Calculations on trigonal strontium disilicide (P-3m1, #164) with WC (remark: doubtful: it includes the strain energy of another functional's geometry) yield an energy relative to the I41/amd phase of 12.93 meV/atom.
With DFT (LDA), we obtain for InPO4 (I-4) (remark: doubtful: it includes the strain energy of another functional's geometry) an energy relative to the I41/amd phase of 110.1 meV/atom.
With EAM (force field), we obtain for orthorhombic CuAu (Pmma, #51) an energy relative to the I41/amd phase of 1.89 meV/atom.
Calculations on tetragonal yttrium orthovanadate (P4/nbm, #125) with PET-OMat-S (machine-learned potential) yield an energy relative to the I41/amd phase of 87.65 meV/atom.